When monoclinic Li4Ni3Fe3W2O16 [Cm, monoclinic] is calculated with r2SCAN+U, the formation energy is -1.85 eV per atom.